Calculated properties

Q: What does DFT (r2SCAN) give for MgCdZn3Te5 [Imm2]?
A: The volume per atom is 31 Å³/atom.